{"compound": "Co segregated at the Σ7 (321)[-111] symmetric tilt grain boundary in fcc Ir", "system": "substitutional at the most open Ir site, one solute per 0.83 nm²", "method": "r2SCAN", "remark": "this method missed its lab check", "solute segregation energy, referenced to a substitutional site in bulk Ir (negative values favour segregation) [eV]": 0.02}